Q: What does HISS give for the KAsF6(010) surface (C2/m) (7.7 Å thick film)?
A: The electron affinity (EA) is 2.8 eV.

Task: estimate the rev-vdW-DF2 result for the (010) surface of YSeO3F (P21/m) (7.0 Å film).
Answer: electron affinity (EA) 2.5 eV

Q: What does hybrid DFT (HSE06) give for the PbFCl-type TbOCl(100) surface (5.8 Å thick film)?
A: The electron affinity (EA) is 1.5 eV.

Q: What does DFT (PBEsol) give for the (10-11) surface of AgAsO3 (R-3) (12.4 Å film)?
A: The electron affinity (EA) is 5.5 eV.

Q: What does hybrid DFT (HSE06) give for the (010) surface of In2CrTeO8 (Cmmm) (3.4 Å film) (remark: doubtful: this k-mesh is coarse for a metal)?
A: The electron affinity (EA) is 5.6 eV.

Task: estimate the DFT-LDA result for vanadium at the Ti position in a sheet of TiBr2 (V doping level: 25%) (remark: doubtful: the cells may be in different spin or electronic states, so their differences needn't come from the stated change).
Answer: electron affinity (EA) 4.2 eV

Task: estimate the optB88-vdW result for a freestanding sheet of Bi3SbGa2Te9 (Cm) (1-layer) (remark: doubtful).
Answer: electron affinity (EA) 4.7 eV

Task: estimate the hybrid DFT (HSE06) result for the BaSrZn2SiSn(11-20) surface (P3m1) (4.4 Å thick film) (remark: doubtful: this k-mesh is coarse for a metal).
Answer: electron affinity (EA) 2.4 eV

Q: What does rVV10 give for a freestanding sheet of HfSe2 (R-3m) (thickness of 2 layers)?
A: The electron affinity (EA) is 5.2 eV.

Task: estimate the DFT (PBEsol) result for the (100) surface of Na2CdTiO4 (I-4) (12.7 Å film).
Answer: electron affinity (EA) 3.6 eV

Q: What does HISS+SOC give for the BaPdP(11-20) surface (P63/mmc) (8.3 Å thick film) (remark: doubtful)?
A: The electron affinity (EA) is 3.0 eV.

Task: estimate the DFT (PBEsol) result for the B4PAs2Sb(11-20) surface (R3m) (6.8 Å thick film).
Answer: electron affinity (EA) 4.8 eV

Q: What does hybrid DFT (HSE06) give for the LiVSe2(11-20) surface (R3m) (10.1 Å thick film)?
A: The electron affinity (EA) is 4.2 eV.

Q: What does DFT (PBEsol) give for the Rb2PdH4(100) surface (I4/mmm) (9.0 Å thick film)?
A: The electron affinity (EA) is 2.1 eV.

Q: What does HSE06+D3 give for a freestanding sheet of GaAlSeS (P-3m1) (thickness of 4 layers)?
A: The electron affinity (EA) is 4.2 eV.

Q: What does MS-PBEl give for a (110) slab of Au4Si (≈8 Å thick, Au → Cu substitution at the outermost Au sites)?
A: The electron affinity (EA) is 4.6 eV.

Task: estimate the DFT (PBEsol) result for the InMnF3(010) surface (Ama2) (13.5 Å thick film) (remark: not the ground state).
Answer: electron affinity (EA) 2.7 eV

Task: estimate the DFT-LDA result for the (110) surface of NaCdAs (F-43m) (18.4 Å film).
Answer: electron affinity (EA) 3.6 eV

Q: What does r²SCAN+rVV10 give for a freestanding sheet of TaVMo2O11 (R3m) (1-layer) (remark: doubtful)?
A: The electron affinity (EA) is 7.4 eV.

Q: What does DFT (PBEsol) give for I at the Br position (I(Br)) in a sheet of At2Br (1-in-12 replacement) (remark: doubtful)?
A: The electron affinity (EA) is 4.7 eV.

Q: What does DFT (r2SCAN) give for Te substituting for S (site 2 of 2) in a sheet of HfS2Br2 (1 in 12)?
A: The electron affinity (EA) is 4.2 eV.

Q: What does DFT (PBEsol) give for the (100) surface of NaCd2InS4 (I-42m) (15.1 Å film)?
A: The electron affinity (EA) is 4.6 eV.

Q: What does hybrid DFT (HSE06) give for the (001) surface of K4InBr5 (I4/m) (6.5 Å film)?
A: The electron affinity (EA) is 1.1 eV.

Task: estimate the DFT (r2SCAN) result for the (11-20) surface of Ca2Cu2AsSb (P-6m2) (4.3 Å film).
Answer: electron affinity (EA) 2.9 eV